DFT results

Within r²SCAN+D4, CH$_{7}$N$_{7}$O$_{4}$ [Pc, #7] (biaxially strained by +1.2% in the (001) plane) (remark: doubtful) is found to have a hole mass (harmonic mean over directions) of 5.025 m_e.